Simulation summary

compound; symmetry; system; functional; result
TiMo7; C2/m; -2% uniaxial strain along [001]; LDA; "DOS within ~0.2 eV of E_F 0.500 states/eV per atom; tension-positive uniaxial stress -5.797 GPa"
orthorhombic SrPtIn2; Cmcm; applied [001]–[100] shear of +1.5%; PBE; "DOS within ~0.2 eV of E_F 0.440 states/eV per atom; energy relative to the unstrained structure 0.877 meV atom⁻¹; shear stress component 0.740 GPa"
monoclinic NbWSi4; C2/m; -; rev-vdW-DF2; DOS within ~0.2 eV of E_F 0.261 states/eV per atom
KLaRu2O6; P4/mmm; +2.4% uniaxial strain along [001]; PBE; "DOS within ~0.2 eV of E_F 0.618 states/eV per atom; spin polarization ratio near the Fermi energy 17.26 %; highest spin magnetic moment among all atomic sites 0.863 μ_B; energy relative to the unstrained structure 1.688 meV atom⁻¹; tension-positive uniaxial stress 1.795 GPa"